TaW4Mo4 in I4/mmm, (100) surface, 9.5 Å film / DFT-r2SCAN / surface energy per unit area 3.86 J m-2
NiAg2Cu4 intermetallic in R3m, (11-20) face, 6.6-Å-thick slab / r²SCAN+rVV10 (remark: doubtful: it includes the strain energy of another functional's geometry) / surface energy per unit area 1.60 J m-2
Zr4BTe4 in C2/m, (010) surface, 5.6 Å film / PET-OMAD-S (machine-learned potential) / surface energy per unit area 1.12 J m-2
K5LiSb2 (potassium lithium antimonide) in R-3m, (11-20) face, 11.9-Å-thick slab / HISS (remark: doubtful: it includes the strain energy of another functional's geometry) / surface energy per unit area 0.27 J m-2
Co4Pt3Ni intermetallic in Immm, (0 1 0) face, 3.7-Å-thick slab / DFT-r2SCAN / surface energy per unit area 2.22 J m-2
Zr2AlSi2 (zirconium aluminum silicide) in Immm, (1 0 0) face, 7.7-Å-thick slab / DFT-HSE06 (remark: doubtful: it includes the strain energy of another functional's geometry) / surface energy per unit area 1.88 J m-2
ZrSi2O6 in C2/c, (0 0 1) face, 7.6-Å-thick slab / DFT-HSE06 / surface energy per unit area 1.65 J m-2
L21 InNi2U, (1 1 0) face, 6.8-Å-thick slab / DFT (LDA) / surface energy per unit area 1.61 J m-2